Simulation summary

At the GGA-PBEsol level, GaAl2AsBi2 in P3m1 shows a formation energy of 0.00 eV/atom.
At the r2SCAN+rVV10 level, W2Cr3Si in Amm2 shows a formation energy of 0.09 eV/atom.
At the PET-MAD-S 1.6 (machine-learned potential) level, In2Pd in I4/mcm shows a formation energy of -0.42 eV/atom.
According to BEEF-vdW, In2SSe2 in Cc has a formation energy of -0.55 eV/atom.
According to optB86b-vdW, Au6ZrSc in P4/mmm (remark: doubtful: it includes the strain energy of another functional's geometry) has a formation energy of -0.38 eV/atom.
At the GGA-PBEsol level, In2Rh in I4/mcm shows a formation energy of -0.35 eV/atom.
At the HSE level, In2Al4N3Sb3 in P3m1 (remark: doubtful: it includes the strain energy of another functional's geometry) shows a formation energy of 0.00 eV/atom.
According to PET-OMAD-S (machine-learned potential), CdAuAgMgCa in C2221 has a formation energy of -0.39 eV/atom.